Simulation summary

Formula & Symmetry & Case & Method & Result \\
\hline
GaAlBi2 & P3m1 & -2.4% uniaxial strain along [0001], other dimensions held & PBEsol & mean distance to the nearest neighbour 2.718 Å; shortest distance from Bi to its first shell of neighbours 2.711 Å; longest distance from Bi to its first shell of neighbours 2.727 Å \\
MoWO5 & I4mm & on the lattice of TiWO5 & LDA & mean distance to the nearest neighbour 1.850 Å; mean distance from the Mo site to its 5 nearest neighbours 1.858 Å \\
NaScBi2As2 & Pm & on the lattice of NaScBi2Sb2 & PBE & mean distance to the nearest neighbour 3.055 Å; mean distance from the As site to its first shell of neighbours 3.319 Å \\
Fe$_{2}$Co$_{2}$PdNi$_{3}$ & Pmm2 & +1.5% shear strain between [100] and [010] & PBEsol & mean distance to the nearest neighbour 2.461 Å; shortest distance from Fe to its first shell of neighbours 2.436 Å; longest distance from Fe to its first shell of neighbours 2.578 Å \\
monoclinic ordered PbS0.25Se0.25Te0.5 & P2/m, monoclinic & applied [100]–[010] shear of +1.8% & PBE & mean distance to the nearest neighbour 3.102 Å; shortest distance from Te to its first shell of neighbours 3.227 Å; longest distance from Te to its first shell of neighbours 3.288 Å \\
PbGeSSe & Pmn2$_{1}$ & +3% shear strain between [001] and [100] & PBEsol & mean distance to the nearest neighbour 2.675 Å; shortest distance from Pb to its first shell of neighbours 2.818 Å; longest distance from Pb to its first shell of neighbours 3.149 Å \\
Ta3W2C5 & R-3m & +3.6% shear strain between [1-100] and [11-20] & PBEsol & mean distance to the nearest neighbour 2.170 Å; shortest distance from C to its first shell of neighbours 2.144 Å; longest distance from C to its first shell of neighbours 2.243 Å \\
Nb$_{4}$RuAlC$_{2}$ & P$\bar{3}$m1 & +2.25% shear strain between [0001] and [11-20] & r2SCAN & mean distance to the nearest neighbour 2.326 Å; shortest distance from C to its first shell of neighbours 2.172 Å; longest distance from C to its first shell of neighbours 2.190 Å \\